1. Hf₄O₄TeS₃ [Pmm2]: r2SCAN+D3(BJ) (remark: doubtful: the cells may differ in a second way, such as a distortion that only some of them made, so their differences needn't come from the stated change) total energy with respect to the I4mm configuration with 57% unlike-atom pairs 31.05 meV per atom